Simulation summary

| Crystal | System | Functional | Remark | IR intensity per cell from the dynamic dipole normal to the surface [km/mol] |
|---|---|---|---|---|
| NH2/NH-terminated β-Si3N4(0001) (6.0 NH2 nm⁻², 6.0 NH nm⁻²) | band of the wag of NH2 bonded to two Si (mixed with the twist of NH2 bonded to two Si; one mode per cell) at the reacting site after the step N-H* + MoCl5 → N-MoCl4* + HCl, 1.5 nm² surface cell | PBEsol | not checked against measurements; the product may have lower forms | 12 |
| (101)-oriented alpha-cristobalite SiO2 with 4.9 Q3 Si-OH surface sites per nm² | band of the wag of SiH2 bonded to two O (mixed with the Si-O stretch of OH bonded to Si; one mode per cell) at the reacting site after the step O-SiH2I* + H2O → O-SiH2(OH)* + HI (earlier: SiH2I2 binds at O-H and loses I as HI), 1.6 nm² surface cell | PBEsol | not checked against measurements; the product may have lower forms | 0.3 |
| pristine Si(100) in the p(2×2) asymmetric-dimer structure | band of the N-C stretch of CH2 bonded to C and N (mixed with the rock of CH3 bonded to C; the lower in wavenumber of 2 such; 2 modes per cell) at the reacting site after the step Hf(NEtMe)4 → Hf(NEtMe)3* + NEtMe*, 1.2 nm² surface cell | PBEsol | not checked against measurements; the product may have lower forms | 4.4 |